Simulation summary

Ir(CH2CHCH2)2* + H* → Ir(CH2CHCH2)* + CH3CHCH2* step on the (111) surface of Ir
functional: rev-vdW-DF2
remark: the barrier may be far too high, as the path may not begin at the reactant's lowest pose
Ir-C bond length in the transition state (breaking bond): 2.35 Å
C-H bond length in the transition state (forming bond): 1.52 Å
transition-state imaginary-mode wavenumber with immobile slab atoms, sign dropped: 806 1/cm
net Bader charge of the adsorbate at the transition state: 0.11 e
zero-point vibrational energy correction to the forward reaction barrier: 0.01 eV